First-principles data

We ran HISS on a missing hafnium atom (v_Hf) in monoclinic HfO₂ (net spin 1 μB at charge -1 and 0 μB at charge -2, in a metastable form at charge -2) (remark: one charge is never the lowest (negative U); one vibration describes it poorly; the host also self-traps holes; such values missed their lab check) and found that its emission width at 0 K (hole capture at charge -2) is 0.53 eV. We ran HISS on platinum in an interstitial position (Ptᵢ) in 4H-SiC (net spin 1 μB at charge -1 and 0 μB at charge -2) (remark: such values missed their lab check) and found that its emission width at 0 K (hole capture at charge -2) is 0.45 eV.